DFT results

H interstitial near the interface between h-BN and monolayer WSe2, 0.5 Å inside 1L WSe2 from interface #2, 1 N neighbours at charge +1, 1 B neighbours at charge -1
functional: HSE06+D3(BJ)
remark: one site in one model; shallow levels aren't counted; includes a wider rearrangement of the stack
equilibrium charge state at EF = E_VBM of monolayer WSe2: 1 e
stable defect charge at EC − EF = 0 in 1L WSe2: -1 e